{"compound": "amorphous InGaZnO₄ generated with a cooling rate of 3 K/ps", "system": "Ga atom (bonded to 4 O; 2.71 Å from the defect) at interstitial H (charge -1; as H on metal; nearest metals Zn at 1.5 Å, Ga at 2.5 Å, Ga at 2.7 Å, In at 2.9 Å and Ga at 3.0 Å)", "method": "r2SCAN", "remark": "such values missed their lab check; a learned potential made the glass; usually not the lowest form at this charge; includes a lasting rearrangement of the glass", "⁷¹Ga QCC (C_Q) [MHz]": 11.1, "asymmetry parameter η of the electric field gradient tensor": 0.48}
{"compound": "α-cristobalite SiO₂(101) with 4.9 Q³ silanols/nm²", "system": "C atom (in C16H36MgN4; bonded to 3 H and C; C-C 1.50 Å; one of 2 alike) of reacted bis(N,N'-diisopropylacetamidinato)magnesium (turned into C16H36MgN4 (with H2 from the slab, on O)), adsorbed at an areal density of 0.61/nm²", "method": "r²SCAN ΔSCF on r²SCAN+rVV10 geometries", "remark": "not checked against measurements; other products may be lower", "core-level C 1s binding-energy shift (relative to C bonded to 3 H and C in gaseous Mg(iPr-amd)2, 1.51 Å from its heavy neighbour) [eV]": 1.11, "initial-state part of the C 1s shift (relative to C bonded to 3 H and C in gaseous Mg(iPr-amd)2, 1.51 Å from its heavy neighbour) [eV]": 1.56, "final-state (screening) part of the C 1s shift (relative to C bonded to 3 H and C in gaseous Mg(iPr-amd)2, 1.51 Å from its heavy neighbour) [eV]": -0.45}